DFT results

N at the Σ7 (321)[-111] symmetric tilt grain boundary in fcc Rh, most stable interstitial site, one solute atom per 0.81 nm²
functional: DFT-r2SCAN
remark: this method missed its lab check
segregation energy from an interstitial site in bulk Rh (negative if bound): -0.95 eV

H at the Rh(111)/TiN(111) coincidence interface with Ti-terminated TiN, one solute atom per 1.00 nm², matched at 16:13 surface cells, rotated by 13.9°, TiN strained by -0.4% and -0.4%
functional: DFT-PBEsol
remark: not checked against measurements; an idealized interface, with no sites tried inside the TiN
segregation energy from an interstitial site in bulk Rh (negative if bound) (most stable site): -0.31 eV